{"formula": "InPF₆", "sg": "R-3", "xc": "r²SCAN+rVV10", "maximum acousto-optic figure of merit M2 for longitudinal waves [10⁻¹⁵ s³/kg]": 15.11, "highest value of the Brillouin figure n⁷p²/(ρv) [10⁻⁹ m² s/kg]": 150.7, "pressure coefficient of the mean refractive index [10⁻³ per GPa]": 20.25}
{"formula": "Ag₂BeSiTe₄", "sg": "I-4", "xc": "Boltzmann equation in r²SCAN", "wave-like tunneling fraction of the lattice thermal conductivity at 300 K from the Boltzmann transport equation with r2SCAN [%]": 5.85, "r2SCAN anisotropy ratio (max/min) of the lattice thermal conductivity κL at 300 K": 1.19, "lowest directional κL at 300 K (r2SCAN) [W/m-K]": 1.39, "mean phonon Γ/ω (r2SCAN, 300 K) [%]": 2.7, "directionally averaged lattice thermal conductivity κL at 300 K from the r2SCAN phonon BTE [W/m-K]": 1.57}